Simulation summary

Crystal  Case  Method  Remark  Result
the aqueous cleavage of the Si-C bond of Si(OSiH3)2(OH)-CH3 (a cluster model of a low-k organosilicate) by HF2⁻  3 further explicit waters, etchant at 1 mol/L, associative path  ωB97M-V/C-PCM//B3LYP-D4  this method missed its lab check; the change with temperature is unreliable  log10(k_Eyring/s⁻¹) per bond at 80 °C with 1 mol/L etchant -13.5
aqueous-phase reaction of the F⁻ ion with the hydrogen-terminated Si10 cage that cleaves the Si(OH)F-Si bond at an edge site representing the (100) surface  3 further explicit waters, etchant at 1 mol/L, associative path  PBE0-D3(BJ)/SMD//B3LYP-D4  this method missed its lab check; the change with temperature is unreliable  log10(k_Eyring/s⁻¹) per bond at 80 °C with 1 mol/L etchant 6.8
neutral hydrolysis of the Si–C bond of the SiC or SiCO model cluster Si(OH)3-CH(SiH3)2 in water  3 further explicit waters, in pure water, associative path  PBE0-D3(BJ)/SMD//B3LYP-D4  this method missed its lab check; the change with temperature is unreliable  log10 of the Eyring rate constant per bond (s⁻¹) in pure water at 80 °C -10.0; log10 of the Eyring rate constant per bond (s⁻¹) in pure water at 160 °C -7.4
H2SO4-mediated Si–O bond scission in the SiO2 model cluster SiF3-OSi(OH)3 in water  3 further explicit waters, etchant at 1 mol/L, its parts already together, associative path  r²SCAN-D4/SMD//B3LYP-D4  this method missed its lab check; the change with temperature is unreliable  log10 of the Eyring rate constant per bond (s⁻¹) at 80 °C and 1 M preassociated etchant 2.5; log10 of the Eyring rate constant per bond (s⁻¹) at 160 °C and 1 M preassociated etchant 2.3
aqueous cleavage of the Ge-Ge bond of Ge(GeH3)(OH)2-GeH3 (a cluster model of germanium) by HF with acetic acid  3 further explicit waters, etchant at 1 mol/L, its parts already together, associative path  PBE0-D3(BJ)/SMD//B3LYP-D4  this method missed its lab check; the change with temperature is unreliable; ωB97M-V's barriers for Ge and SiGe are far above those from measured etch rates  log10 of the Eyring rate constant per bond (s⁻¹) at 80 °C and 1 M preassociated etchant -7.7
the aqueous cleavage of the Si-O bond of SiF3-OSi(CH3)3 (a cluster model of a silylated oxide or low-k film) by water (helped by H3PO4)  3 further explicit waters, etchant at 1 mol/L, associative path  r²SCAN-D4/SMD//B3LYP-D4  this method missed its lab check; the change with temperature is unreliable  log10(k_Eyring/s⁻¹) per bond at 80 °C with 1 mol/L etchant 3.1; log10(k_Eyring/s⁻¹) per bond at 160 °C with 1 mol/L etchant 2.9
Si-N bond-breaking reaction in wet etching of silicon nitride by aqueous HF plus H3O⁺ (cluster model Si(NHSiH3)3-NH2)  3 further explicit waters, etchant at 1 mol/L, its parts already together, associative path  PBE0-D3(BJ)/SMD//B3LYP-D4  this method missed its lab check; the change with temperature is unreliable; ωB97M-V's Si-N barriers are far below those from measured etch rates  log10 of the Eyring rate constant per bond (s⁻¹) at 80 °C and 1 M preassociated etchant 6.9
HF-mediated Si–O bond scission in the SiO2 model cluster Si(OSiH3)F2-OSiH3 in water  6 further explicit waters, etchant at 1 mol/L, associative path  PBE0-D3(BJ)/SMD//B3LYP-D4  this method missed its lab check; the change with temperature is unreliable  log10(k_Eyring/s⁻¹) per bond at 80 °C with 1 mol/L etchant 3.1
the aqueous cleavage of the Si-H bond of Si(SiH3)3-H (a cluster model of silicon) by OH⁻ with N(CH3)4⁺  3 further explicit waters, etchant at 1 mol/L, its parts already together, associative path  r²SCAN-D4/SMD//B3LYP-D4  this method missed its lab check; the change with temperature is unreliable  log10 of the Eyring rate constant per bond (s⁻¹) at 80 °C and 1 M preassociated etchant 1.0
attack of aqueous F⁻, accompanied by NH4⁺, that breaks the Si–Si bond of the Si cluster model Si(OH)3-SiH3  3 further explicit waters, etchant at 1 mol/L, its parts already together, associative path  ωB97M-V/C-PCM//B3LYP-D4  this method missed its lab check; the change with temperature is unreliable  log10 of the Eyring rate constant per bond (s⁻¹) at 80 °C and 1 M preassociated etchant 4.2
GeH(SiH3)2-H + H2O2 reaction (aqueous Ge-H oxidation, cluster model of SiGe)  3 further explicit waters, etchant at 1 mol/L, one-step oxidation  ωB97M-V/C-PCM//B3LYP-D4  this method missed its lab check; the change with temperature is unreliable; B3LYP-D4 and ωB97M-V disagree, so the saddle may be misplaced; probably too high, as this functional overestimates saddles with a long O-O bond; ωB97M-V's barriers for Ge and SiGe are far above those from measured etch rates  log10(k_Eyring/s⁻¹) per bond at 80 °C with 1 mol/L etchant -13.6
NH3-mediated Si–O bond scission in the SiO2 model cluster Si(OH)F2-OSiH3 in water  3 further explicit waters, etchant at 1 mol/L, associative path  LC-ωPBE-D3(BJ)/SMD//B3LYP-D4  this method missed its lab check; the change with temperature is unreliable  log10(k_Eyring/s⁻¹) per bond at 80 °C with 1 mol/L etchant 1.6
acid-promoted hydrolysis of the Si–C linkage in SiF3–CH2SiH3 (model compound for SiC or SiCO) with aqueous H3O⁺  3 further explicit waters, etchant at 1 mol/L, associative path  DLPNO-CCSD(T)/CBS//B3LYP-D4 plus ωB97M-V/SMD solvation  this method missed its lab check; the change with temperature is unreliable; probably too high, as the hydronium must stay beside the bond  log10(k_Eyring/s⁻¹) per bond at 80 °C with 1 mol/L etchant -17.9; log10(k_Eyring/s⁻¹) per bond at 160 °C with 1 mol/L etchant -14.2
Si-Si bond cleavage in SiH2(OH)-Si(OH)3 (a cluster model of silicon) by F⁻ in aqueous solution  3 further explicit waters, etchant at 1 mol/L, associative path  r²SCAN-D4/SMD//B3LYP-D4  this method missed its lab check; the change with temperature is unreliable  log10(k_Eyring/s⁻¹) per bond at 80 °C with 1 mol/L etchant 0.0
aqueous oxidation of the Si-Si bond of SiH2(SiH3)-SiH3 (a cluster model of silicon) by H2O2 with F⁻  3 further explicit waters, etchant at 1 mol/L, its parts already together, multistep oxidation  r²SCAN-D4/SMD//B3LYP-D4  this method missed its lab check; the change with temperature is unreliable  log10 of the Eyring rate constant per bond (s⁻¹) at 80 °C and 1 M preassociated etchant 1.5
aqueous cleavage of the Si-O bond of SiF2-O in the ring SiF2O(SiH2O)4 (a cluster model of SiO2) by HF  3 further explicit waters, etchant at 1 mol/L, associative path  PBE0-D3(BJ)/SMD//B3LYP-D4  this method missed its lab check; the change with temperature is unreliable  log10(k_Eyring/s⁻¹) per bond at 80 °C with 1 mol/L etchant 4.1
Si-H bond oxidation by H2O2 in aqueous solution (Si cluster model Si(SiH3)2F-H)  3 further explicit waters, etchant at 1 mol/L, multistep oxidation  LC-ωPBE-D3(BJ)/SMD//B3LYP-D4  this method missed its lab check; the change with temperature is unreliable  log10(k_Eyring/s⁻¹) per bond at 80 °C with 1 mol/L etchant -6.8
OH⁻-induced rupture of the Si–Br bond of SiH3-Br in aqueous media  3 further explicit waters, etchant at 1 mol/L, direct path with no adduct  ωB97M-V/C-PCM//B3LYP-D4  this method missed its lab check; the change with temperature is unreliable; rough, as its top isn't a saddle  log10(k_Eyring/s⁻¹) per bond at 80 °C with 1 mol/L etchant 6.8
aqueous F⁻ attack on cluster-modeled low-k organosilicate (Si(OSiH3)2(CH3)-OSiH3) with Si-O bond rupture  3 further explicit waters, etchant at 1 mol/L, associative path  PBE0-D3(BJ)/SMD//B3LYP-D4  this method missed its lab check; the change with temperature is unreliable  log10(k_Eyring/s⁻¹) per bond at 80 °C with 1 mol/L etchant -1.7
aqueous H3PO4 etch reaction that breaks the Al-O bond of [Al(OH)3-OSi(OH)3]⁻ (Al-silicate model cluster)  3 further explicit waters, etchant at 1 mol/L, a path on which the metal first binds the new group  r²SCAN-D4/SMD//B3LYP-D4  this method missed its lab check; the change with temperature is unreliable; the metal has fewer neighbors than in many solids, so may react far more easily than its film; the metal may hold too few waters; ωB97M-V's barriers on metals are below measured ones; forms with a further bridge, which can be much lower, were left out  log10(k_Eyring/s⁻¹) per bond at 80 °C with 1 mol/L etchant 6.1; log10(k_Eyring/s⁻¹) per bond at 160 °C with 1 mol/L etchant 7.2
cleavage of the Si-N bond in SiF3-NHSiH3 (Si3N4 cluster model) by aqueous F⁻ in the presence of NH4⁺  3 further explicit waters, etchant at 1 mol/L, its parts already together, associative path  DLPNO-CCSD(T)/CBS//B3LYP-D4 plus ωB97M-V/SMD solvation  this method missed its lab check; the change with temperature is unreliable; ωB97M-V's Si-N barriers are far below those from measured etch rates  log10 of the Eyring rate constant per bond (s⁻¹) at 80 °C and 1 M preassociated etchant 6.2
HF2⁻-induced splitting of the Si–N bond of the water-solvated silicon nitride cluster Si(NH2)3-NHSi(NH2)3  3 further explicit waters, etchant at 1 mol/L, associative path  PBE0-D3(BJ)/SMD//B3LYP-D4  this method missed its lab check; the change with temperature is unreliable; probably overstates the barrier, as another protonated group would leave first; ωB97M-V's Si-N barriers are far below those from measured etch rates  log10(k_Eyring/s⁻¹) per bond at 80 °C with 1 mol/L etchant 5.2
aqueous oxidation of the Ge-Ge bond of GeH3-GeH3 (a cluster model of germanium) by HO2⁻  3 further explicit waters, etchant at 1 mol/L, one-step oxidation  LC-ωPBE-D3(BJ)/SMD//B3LYP-D4  this method missed its lab check; the change with temperature is unreliable; ωB97M-V's barriers for Ge and SiGe are far above those from measured etch rates  log10(k_Eyring/s⁻¹) per bond at 80 °C with 1 mol/L etchant -10.7
HF-mediated Al–N bond scission in the AlN model cluster Al(OH)2(H2O)-NHAl(OH)2(H2O) in water  3 further explicit waters, etchant at 1 mol/L, a path on which the metal first binds the new group  LC-ωPBE-D3(BJ)/SMD//B3LYP-D4  this method missed its lab check; the change with temperature is unreliable; the metal has fewer neighbors than in many solids, so may react far more easily than its film; the metal may hold too few waters; ωB97M-V's barriers on metals are below measured ones; forms with a further bridge, which can be much lower, were left out  log10(k_Eyring/s⁻¹) per bond at 80 °C with 1 mol/L etchant 5.1